First-principles data

## orthorhombic WTeO6 (Cmmm, no. 65)
r2SCAN results
crystallographic density D_x: 5.787 g cm⁻³
avg. NN distance r_NN: 1.892 Å
cell parameter a: 7.312 Å
lattice parameter b: 12.68 Å
cell parameter along the c axis: 7.568 Å
mean distance between the tellurium site and the 6 closest atoms: 1.898 Å

## monoclinic Sc6GeTe4S (C2/m, no. 12)
PET-MAD-S 1.6 (machine-learned potential) results
enthalpy of formation: -1.42 eV per atom

## monoclinic Y2Ir6Al (C2/m, no. 12), lattice fixed to that of Y2Pt6Al
PBEsol results
density of states within about 0.2 eV of the Fermi energy: 0.744 states/eV per atom

## tetragonal In2GaN3 (P-4m2, no. 115)
GFN1-xTB (tight binding) results
volume: 15.6 Å³/atom

## trigonal Ga2InAs2Sb (P3m1, no. 156)
PET-OMAD-S (machine-learned potential) results
enthalpy of formation: -0.16 eV per atom

## trigonal PbTa5C3Ge3 (P3m1, no. 156)
r2SCAN results
enthalpy of formation: 0.18 eV per atom

## RhPt3 (Pm-3m), -1.2% biaxial strain in the (001) plane
r2SCAN results
volume: 14.8 Å³/atom

## cubic LiPtSn (F-43m, no. 216)
HSE06 results
elastic stiffness c44: 12.64 GPa
Poisson's ratio ν_H in the Hill approximation: 0.429
speed of sound (longitudinal, polycrystalline): 3.386 km/s
transverse wave speed c_T in a polycrystalline solid: 1.196 km/s
elastic-constant Debye temperature T_D: 150.6 K

## orthorhombic Pt4In3Sn (Fmmm, no. 69), lattice fixed to that of Pt4In3Ga
HSE06 results
density of states within about 0.2 eV of the Fermi energy: 0.242 states/eV per atom

## tetragonal GeH8 (I-4m2, no. 119), under an applied pressure of 1 GPa
vdW-DF results
m_e*: 1.15 mₑ

## cubic K2ZrTaO6 (Fm-3m, no. 225)
SevenNet-l3i5 (machine-learned potential) results
K_0: 158 GPa

## vacancy-ordered double perovskite Cs2TeBr6
LDA results
theoretical minimum direct band gap: 2.282 eV